When In2Ga6N (Fm-3m, cubic) is calculated with PET-OMat-S (machine-learned potential), the C11 is 25.70 GPa, the C12 is 33.81 GPa and the C44 is -2.44 GPa.

We ran GGA-PBEsol on Al2Li3La (P6/mmm, hexagonal) (remark: doubtful: the cell is unstable against strain in DFT) and found that its C11 is 27.33 GPa, its C12 is 75.63 GPa, its C13 is 14.46 GPa, its C33 is 64.88 GPa and its C44 is 27.79 GPa.